Simulation summary

Al2AsSb [P-4m2] / PBE (remark: doubtful: it includes the strain energy of another functional's geometry) / formation energy -0.29 eV/atom
VWO5 [Pmc21] / r²SCAN (remark: doubtful: it includes the strain energy of another functional's geometry) / formation energy -2.29 eV/atom
ErFeNiSi2 [I-4m2] / MACE-MPA-0 (machine-learned potential) / formation energy -0.77 eV/atom
As2BeSi [P-6m2] / PBE (remark: doubtful: it includes the strain energy of another functional's geometry) / formation energy 0.45 eV/atom
Cd2SSe [P3m1] / PBE / formation energy -0.64 eV/atom
Zr6AlSiC4 [P-6m2] / AM05 (remark: doubtful: it includes the strain energy of another functional's geometry) / formation energy -0.83 eV/atom
Co3Fe3PtW [P-4m2] / MACE-MPA-0 (machine-learned potential) / formation energy -0.01 eV/atom
HfO4Zr [Pnc2] / LDA (remark: doubtful: it includes the strain energy of another functional's geometry) / formation energy -3.89 eV/atom
AlCHfV [P3m1], P3m1 atomic arrangement with 50% mixed pairs / MACE-MPA-0 (machine-learned potential) / formation energy -0.54 eV/atom
InO3Sc [R-3] / SevenNet-0 (machine-learned potential) / formation energy -2.57 eV/atom
GdMnPb [P63/mmc] / PBE (remark: not the ground state) / formation energy -0.07 eV/atom
AuLiTe4 [P2/c] / PBE+rVV10L (remark: doubtful: it includes the strain energy of another functional's geometry) / formation energy -0.25 eV/atom
Ca2ZnO3 [Immm] / MACE-MPA-0 (machine-learned potential) / formation energy -2.50 eV/atom
Mo2W3 [Fmmm] / SevenNet-l3i5 (machine-learned potential) / formation energy -0.02 eV/atom
Lu2NbO8Ta [P2] / PBE / formation energy -3.19 eV/atom
NaO6RbTa2 [P4/mmm] / SevenNet-l3i5+D3(BJ) (machine-learned potential) / formation energy -2.66 eV/atom